crystal; case; functional; remark; A_iso(⁶⁹Ga) [MHz]; ⁶⁹Ga anisotropic hyperfine parameter b (A∥ = a + 2b) [MHz]
GaN; Mn(Ga)–V(Ga) center, charge 0, spin 5/2, about Cs symmetry, nucleus: Ga with 4 N at 1.95 Å, 3.19 Å from the atom with the most spin, mean of 2 alike; PBEsol on HSE06 geometries; "may be spin-contaminated; not a gapped ground state in this method; the isotropic part lacks core polarization"; 9.59; 0.69